First-principles data

At the HSE level, the neutral Cu_i defect in orthorhombic Pb6SnS7 in Immm (28-atom cell, from the pure elements) (remark: doubtful: it includes the strain energy of another functional's geometry) shows a formation energy E_f of 1.20 eV.